At the transition-state theory on optB88-vdW//r²SCAN+rVV10 level, RuO4 adsorbed on a full inhibitor layer of 3-hexyne (bound by hexyne → C6H9* + ½ H2; 3.2 per nm²), less one molecule per cell, on pristine Ru(0001) (1.57 nm² cell) (remark: not checked against measurements; with estimated vibrations) shows an Arrhenius activation energy of molecular desorption at 250 °C of 3.42 eV, a log10(k_des/s⁻¹) for molecular desorption at 150 °C of -23.1, a log10(k_des/s⁻¹) for molecular desorption at 250 °C of -15.2 and a log10(k_des/s⁻¹) for molecular desorption at 350 °C of -10.0. According to PBEsol, ZnO, layered hexagonal, buckling suppressed by constraint, Mg dopant on 8.33% of cation sites (stress-free, one quasi-random Zn44Mg4O48 cell) (remark: not checked against measurements) has a relative energy with respect to the wurtzite phase of 105.7 meV per formula unit. At the PBEsol ΔSCF on r²SCAN+rVV10 geometries level, a C atom (in C2H5; bonded to 3 H and C) of reacted C2H4 (turned into C2H5 (with H from the slab, on Si)) on H:Si0.5Ge0.5(100)-(2×1) with both atoms of every dimer singly H-terminated (coverage 0.82 per nm²) (remark: not checked against measurements; one random arrangement of the alloy; other products may be lower) shows a C 1s core-electron binding energy shift (ΔCEBE) relative to C bound to 2 H and C in an isolated C2H4 molecule of -1.54 eV. According to r²SCAN+rVV10, polar orthorhombic (Pca21) ZrO2 with Al on 6.25% of the cation sites and compensating vacancies on 1.56% of the O sites ((111) film at -1% biaxial strain, one quasi-random Zr30Al2O63 cell, uniform polarization reversal with oxygen crossing the cation planes, through Pbcm) (remark: not checked against measurements; the polar phase is strongly distorted) has a ferroelectric switching energy barrier of 121.1 meV per formula unit, an energy of the switched state referenced to the as-built state, dopants staying on the same sites of 14.3 meV per formula unit, a c-axis spontaneous polarization, half the polarization change on switching of 74.0 μC/cm2 and a spontaneous polarization in the film thickness direction of 43.8 μC/cm2. According to r2SCAN, polar orthorhombic (Pca21) Hf0.5Zr0.5O2 with Ge on 3.12% of the cation sites and uncompensated vacancies on 1.56% of the O sites (stress-free, one quasi-random Zr16Hf15GeO63 cell, uniform polarization reversal through the tetragonal structure) (remark: not checked against measurements) has a ferroelectric switching energy barrier of 46.2 meV per formula unit, an energy of the switched state referenced to the as-built state, dopants staying on the same sites of 27.9 meV per formula unit and a c-axis spontaneous polarization, half the polarization change on switching of 46.1 μC/cm2. At the r²SCAN+rVV10 level, one Zr atom on suspended single-layer 1H-MoS2 with two vertically aligned S vacancies, one per face (at the transition state for passing through) shows a d_⊥ from the sheet mid-plane of 0.00 Å, a q_Bader(Zr) of 1.31 e, a site-projected moment of Zr (Hirshfeld scheme) of 0.00 Bohr magnetons, a total magnetic moment of 0 Bohr magnetons, a shortest Zr-Mo distance of 2.41 Å and a shortest Zr-S distance of 2.72 Å. According to ωB97M-V//ωB97X-D3(BJ) (ωB97X-V for some structures), the gas-phase reaction Ru(tmm)(CO)2 + C6H5OH → RuH(OC6H5)(tmm)(CO)2 (second reactant: a molecular model of a phenolic hydroxyl; surface modeled: an oxidised carbon mask, or a resist; tmm: trimethylenemethane) has an Eckart tunnelling factor κ for the highest singlet-path TS at 100 °C of 1, an Eckart tunnelling factor κ for the highest singlet-path TS at 200 °C of 1, an Eckart tunnelling factor κ for the highest singlet-path TS at 300 °C of 1 and an Eckart tunnelling factor κ for the highest singlet-path TS at 400 °C of 1. According to optB88-vdW//rev-vdW-DF2, adsorbed CH3CH2CH on the Si termination of C49-TiSi2(021) (indexed with a < c < b) (remark: the same calculation in rev-vdW-DF2 missed its lab check) has a ΔE_form (ref. CH4(g) and H2(g)) of 1.77 eV.